First-principles data

ScGaAl2S6 (space group R3) / PET-MAD-S 1.6 (machine-learned potential) (remark: without LO-TO splitting) / highest-frequency Γ mode without LO–TO splitting: 377 cm-1